Computed values

With DFT-PBE, we obtain for In3SbAs2 (Cmc21) (remark: doubtful: it includes the strain energy of another functional's geometry) an excess enthalpy over a mechanical mixture of P63mc InSb and P63mc InAs of 7.777 meV per atom.